Calculated properties

* triclinic PtS2Cl6 in P-1, at 4 GPa: DD-PBE0 calculated min. direct gap 3.204 eV